Calculated properties

r2SCAN+U run on orthorhombic CaFeGaO4 (Cmcm, #63), calculated at 300 K finished: frequency at 50% cumulative lattice thermal conductivity for 100 nm grains = 109 cm-1, frequency at 90% cumulative lattice thermal conductivity for 100 nm grains = 248 cm-1
HSE06 + spin-orbit coupling run on rhombohedral Bi4Te3Se3 (R3m, #160) finished: intrinsic S at T = 300 K (DOS scattering model) = -193 uV/K, intrinsic S at T = 600 K (DOS scattering model) = -172 uV/K, intrinsic S at T = 900 K (DOS scattering model) = -143 uV/K